With HISS, we obtain for V_O near the interfaces of a HfO2/SiO2 bilayer on Si(001) (2.8 Å into the amorphous HfO2 from interface 3, the second interface of SiO2 with HfO2, at a site bonded to 4 Hf, Fermi level at the VBM of Si, against O2 molecules) (remark: one site in one model; a nearby site is lower; a lower state of another sort isn't counted; not checked against measurements) a defect formation energy E_f for q = +1 of 6.15 eV.
Calculations on MgZnO2:F (Pmc2₁, No. 26) with F substituting for 1.56% of the O (6.6×10²⁰ cm⁻³) (ordered alloy, periodic array of neutral dopants, site beside 2 Mg and 2 Zn, at the undoped r2SCAN lattice, site symmetry m, no spin-orbit coupling) with LAK on r²SCAN geometries (remark: not checked against measurements; another form is close in energy, and other methods may prefer it) yield a rigid-band EF − E_CBM of the pure host at equal electron concentration of 0.740 eV and a DOS(EF) of the pristine host under equivalent rigid-band electron doping of 1.6e+21 per eV per cm³.
Calculations on the surface reaction MoOCl4_ads → MoCl4_ads + O_ads on Mo(321) with 16.2 × 10¹⁴ cm⁻² of preadsorbed B (supercell area of 1.11 nm²) with rev-vdW-DF2 (remark: this method missed its lab check on clean surfaces' barriers; it may split as it lands; the search may have missed a lower arrangement of the layer; the barrier may be far too high, as the top wasn't joined to the reactant; no saddle, as the path falls straight to the products) yield a forward barrier on the proposed reaction coordinate, measured from the adsorbed reactant of 0.56 eV.
With HSE06 on r²SCAN geometries, we obtain for InSb (F-43m) at a substitutional Mg doping level of 9.0×10²⁰ cm⁻³ (In-site dopant fraction x = 6.25%) (periodic doping, neutral charge state, lattice vectors held at pristine r2SCAN+rVV10 values, SOC off) (remark: not checked against measurements) a cell volume times rms matrix element of the dopant potential between valence states separated by 0.68 Å⁻¹ and lying 0.27 eV from the band edge of 29 eV Å³.
With LAK with a full core hole on r²SCAN geometries, we obtain for an O atom (neighbours Zn at 1.99 Å (which has 4 O), In at 2.18 Å (4 O), In at 2.24 Å (5 O), In at 2.31 Å (6 O)) in amorphous InGaZnO_x (In/Ga/Zn molar ratio 2/1/2) (no defects, quench #6, broadening = 1 eV, energy calibrated to expt. ZnO peak) (remark: such values missed their lab check; a learned potential made the glass) an O K-edge XANES onset energy at σ = 0.25 Mb of 531.74 eV, an intensity-weighted mean energy of the O K-edge absorption (528–548 eV) of 537.97 eV, a 1st peak energy in O K-XANES (of 2 peaks) of 533.2 eV and an O K-edge photoabsorption peak location (no. 2 of 2) of 535.7 eV.
With r²SCAN on r²SCAN+rVV10 geometries, we obtain for one N2 molecule in amorphous phase of TiO2 (lowest-energy solute site in one amorphous cell, centred 2.21 Å from the nearest atom of the solute-free host, minimum solute–host separation r(N–O) = 2.34 Å) (remark: not checked against measurements; a learned potential made the glass) a gas insertion energy E_ins (w.r.t. the free gas, negative for binding) of 1.43 eV.
With r²SCAN ΔSCF on r²SCAN+rVV10 geometries, we obtain for a C atom (in C2H6Al; bonded to 3 H and Al) of the adsorbed product of the step AlMe3 → AlMe2* + Me* on bare Cu(100) (coverage 0.99 per nm²) (remark: not checked against measurements; the product may have lower forms) a ΔBE(C 1s) vs. C bonded to 3 H and Al in AlMe3(g) (adsorbate-free surface work function added) of -1.59 eV, an initial-state part of the C 1s shift (relative to C bonded to 3 H and Al in gaseous AlMe3, after adding the adsorbate-free surface's work function) of 0.59 eV and a final-state (screening) part of the C 1s shift (relative to C bonded to 3 H and Al in gaseous AlMe3, after adding the adsorbate-free surface's work function) of -2.18 eV.
With LAK with a full core hole on r²SCAN geometries, we obtain for an O atom (neighbours In at 2.08 Å (which has 5 O), In at 2.12 Å (6 O), In at 2.15 Å (6 O), In at 2.18 Å (6 O)) in amorphous InGaZnO_x (In/Ga/Zn molar ratio 3/2/1) (no defects, quench #8, broadening = 1 eV, energy calibrated to expt. ZnO peak) (remark: not checked against measurements; a learned potential made the glass) an O K-edge absorption intensity at the top of peak 1 of 4 (as a cross section) of 0.90 Mb, a σ_peak (O K-edge, 2nd of 4 peaks) of 0.81 Mb, a σ_peak (O K-edge XAS, peak 3 of 4) of 0.82 Mb and a peak absorption cross section σ_peak at the oxygen K edge (4th peak out of 4) of 0.46 Mb.
Calculations on gaseous B(OEt)2 (name: diethoxoboron) with G0W0@ωB97X-D3(BJ)//ωB97X-D3(BJ) (remark: not checked against measurements) yield an EB of occupied level 1 (numbered from the HOMO, degenerate levels grouped) of 8.0 eV, an EB of occupied level 2 (numbered from the HOMO, degenerate levels grouped) of 10.9 eV, an EB of occupied level 3 (numbered from the HOMO, degenerate levels grouped) of 12.1 eV, an EB of occupied level 4 (numbered from the HOMO, degenerate levels grouped) of 12.2 eV, an EB of occupied level 5 (numbered from the HOMO, degenerate levels grouped) of 12.3 eV and an EB of occupied level 6 (numbered from the HOMO, degenerate levels grouped) of 13.5 eV.
With PBEsol ΔSCF on r²SCAN+rVV10 geometries, we obtain for a C atom (in C2H6Al; bonded to 3 H and Al; one of 2 alike) of the adsorbed product of the step O-H* + AlMe3 → O-AlMe2* + CH4 on surface-hydroxylated (0001) α-Al2O3 (areal density of bridging OH = 15.3 nm⁻²) (surface concentration Γ = 0.73 nm⁻²) (remark: not checked against measurements; the product may have lower forms) a C 1s binding energy shift relative to C bonded to 3 H and Al in gas-phase trimethylaluminum of -1.97 eV.
Calculations on an In atom (with a share of the trapped electrons; neighbours O at 2.09, 2.13, 2.16 and 2.33 Å; nearest metal In at 3.02 Å; 4.16 Å from the defect) at interstitial H (charge -1; as a hydroxyl; nearest metals Ga at 2.3 Å, In at 2.6 Å, In at 2.7 Å, Ga at 2.7 Å and Ga at 2.7 Å) in In-Ga-O in the amorphous phase (In:Ga at. ratio 1:1) with DFT (r2SCAN) (remark: a learned potential made the glass; metals trap two of the electrons, and in HSE06 such forms are almost never as stable as charge +1; includes a lasting rearrangement of the glass) yield a s-electron gain inside the atomic sphere vs. the same atom with no defect of 0.08.
With rev-vdW-DF2, we obtain for the band of the Hf-Cl stretch of Cl bonded to Hf (mixed with the Hf-O stretch of OH bonded to two Hf; one mode per cell) at the reacting site before the step O-H* + (O)2HfCl2* → (O)3HfCl* + HCl (earlier: HfCl4 binds at O-H and loses Cl as HCl, then the grafted group loses Cl as HCl to another O-H; one surface proton had also moved) on hydroxylated monoclinic HfO2(001), with 7.6 bridging OH per nm² (1.1 nm² cell) a mean bond length ⟨r⟩ of the stretching bonds of 2.367 Å.